First-principles data

## InAl4As3Sb2 in Imm2
GGA-PBEsol results
remark: without LO-TO splitting
top optical phonon: 353 cm⁻¹

## NbLa2KO6 in C2/m, no. 12, +3% biaxial strain in the (010) plane
HSE results
remark: without LO-TO splitting
top optical phonon: 794 cm⁻¹

## In2Sc4CN in P-3m1, no. 164
GGA-PBEsol results
remark: without LO-TO splitting
top optical phonon: 553 cm⁻¹

## Y2IrSi in Amm2, -1% uniaxial strain along [001]
PET-OMat-S (machine-learned potential) results
remark: without LO-TO splitting
top optical phonon: 313 cm⁻¹

## GeC in R-3m, -1.5% biaxial strain in the (0001) plane
r²SCAN results
remark: without LO-TO splitting
top optical phonon: 945 cm⁻¹

## Y2Sc2AlN5 in R-3m
PET-OMat-S (machine-learned potential) results
remark: without LO-TO splitting
top optical phonon: 627 cm⁻¹

## Cu2SiS3 in Cmc21, no. 36, -3% biaxial strain in the (001) plane
vdW-DF results
remark: without LO-TO splitting
top optical phonon: 537 cm⁻¹

## CdZn2S3 in I-4m2
PET-OMAD-S (machine-learned potential) results
remark: without LO-TO splitting
top optical phonon: 314 cm⁻¹

## SnNi in P63/mmc, no. 194
SOGGA results
remark: without LO-TO splitting
top optical phonon: 268 cm⁻¹

## ZnAuSrSi2 in I-4m2, no. 119
HSE results
remark: without LO-TO splitting
top optical phonon: 404 cm⁻¹

## CaF2-type nickel disilicide, +1% uniaxial strain along [110]
MACE-MPA-0 (machine-learned potential) results
remark: without LO-TO splitting
top optical phonon: 273 cm⁻¹

## ZrNbSn in I4/mmm, +1% biaxial strain in the (110) plane
MACE-MPA-0 (machine-learned potential) results
remark: without LO-TO splitting
top optical phonon: 209 cm⁻¹

## AgCaSrP in F-43m, no. 216
GGA-PBEsol results
remark: without LO-TO splitting
top optical phonon: 163 cm⁻¹

## Zr3SiS in Cmcm
r²SCAN results
remark: without LO-TO splitting
top optical phonon: 468 cm⁻¹

## Cu3Mg3Ge in R-3m, no. 166
GGA-PBEsol results
remark: without LO-TO splitting
top optical phonon: 344 cm⁻¹

## Ni3Ag in Pm-3m
SevenNet-0 (machine-learned potential) results
remark: without LO-TO splitting
top optical phonon: 204 cm⁻¹